DFT results

Calculations on the gas-phase dissociative ionization e⁻ + SnMe2I → SnMe2⁺ + I + 2 e⁻ with PBE0-D3(BJ)//ωB97X-D3(BJ) (remark: not checked against measurements) yield a thermochemical threshold energy at 0 K of 9.54 eV.
Calculations on dissociative electron attachment to gas-phase SeH(CF₃) producing SeH⁻ and CF₃ with r2SCAN-D4//ωB97X-D3(BJ) (remark: not checked against measurements) yield a thermochemical threshold energy at 0 K of 0.47 eV.
Calculations on the appearance of O⁺ from gaseous SO(OH)₂ under electron impact (co-products: S(OH)₂ + 2 e⁻) (parent molecule: sulfurous acid) with PBE0-D3(BJ)//ωB97X-D3(BJ) (remark: not checked against measurements) yield a thermochemical threshold energy at 0 K of 18.75 eV.
With PBE0-D3(BJ)//ωB97X-D3(BJ), we obtain for the gas-phase dissociative electron attachment e⁻ + ZnEt(SiMe3) → ZnEt⁻ + SiMe3 (remark: not checked against measurements) a thermochemical threshold energy at 0 K of 2.01 eV.
With ωB97M-V//ωB97X-D3(BJ), we obtain for the gas-phase dissociative electron attachment e⁻ + VOF3 → VOF2 + F⁻ (remark: not checked against measurements) a thermochemical threshold energy at 0 K of 1.42 eV.
Calculations on the reaction AsH₂(CH=CH2)(g) + e⁻ → AsH₂⁻(g) + C₂H₃(g) with B2GP-PLYP-D3(BJ)//ωB97X-D3(BJ) (remark: not checked against measurements) yield a thermochemical threshold energy at 0 K of 1.90 eV.
With PBE0-D3(BJ)//ωB97X-D3(BJ), we obtain for the O-loss channel forming WOCl⁻ in DEA to gaseous WO₂Cl (remark: not checked against measurements; a ground state's spin is unsure) a thermochemical threshold energy at 0 K of 5.27 eV.
With r2SCAN-D4//ωB97X-D3(BJ), we obtain for the gas-phase dissociative ionization e⁻ + GeCl(OEt) → GeCl + OEt⁺ (rearranged) + 2 e⁻ (remark: not checked against measurements) a thermochemical threshold energy at 0 K of 10.19 eV.
Calculations on the gas-phase ion-pair formation e⁻ + Ru(OAc) → Ru⁺ + OAc⁻ + e⁻ with CCSD(T)//ωB97X-D3(BJ) (remark: not checked against measurements; an atom's spin-orbit lowering may be too small) yield a thermochemical threshold energy at 0 K of 7.66 eV.
With PBE0-D3(BJ)//ωB97X-D3(BJ), we obtain for the gas-phase ion-pair formation e⁻ + BCl2(Me-amd) → BCl(Me-amd)⁺ + Cl⁻ + e⁻ (Me-amd: N,N'-dimethylacetamidinato) (remark: not checked against measurements) a thermochemical threshold energy at 0 K of 6.35 eV.
With PBE0-D3(BJ)//ωB97X-D3(BJ), we obtain for the loss of F⁻ from WSF on gas-phase electron attachment to leave neutral WS (remark: not checked against measurements; a ground state's spin is unsure) a thermochemical threshold energy at 0 K of 2.91 eV.
Calculations on the gas-phase dissociative ionization e⁻ + ScMe3 → ScMe2 + CH3⁺ + 2 e⁻ with PBE0-D3(BJ)//ωB97X-D3(BJ) (remark: not checked against measurements) yield a thermochemical threshold energy at 0 K of 12.79 eV.
Calculations on the CO⁺ + MoCl(CO)₂ + 2e⁻ fragmentation channel of gas-phase MoCl(CO)₃ under electron impact with B2GP-PLYP-D3(BJ)//ωB97X-D3(BJ) (remark: not checked against measurements; a ground state's spin is unsure) yield a thermochemical threshold energy at 0 K of 16.14 eV.
Calculations on the gas-phase ion-pair process e⁻ + GeF₂(OH) → GeF₂⁺ + OH⁻ + e⁻ with PBE0-D3(BJ)//ωB97X-D3(BJ) (remark: not checked against measurements) yield a thermochemical threshold energy at 0 K of 11.78 eV.
Calculations on the gas-phase dissociative electron attachment e⁻ + IO2 → IO⁻ + O with r2SCAN-D4//ωB97X-D3(BJ) (remark: not checked against measurements) yield a thermochemical threshold energy at 0 K of 0.49 eV.
With PBE0-D3(BJ)//ωB97X-D3(BJ), we obtain for the appearance of Cl⁺ from gaseous SiCl₃(SH) under electron impact (co-products: SiCl₂(SH) + 2 e⁻) (remark: not checked against measurements) a thermochemical threshold energy at 0 K of 17.48 eV.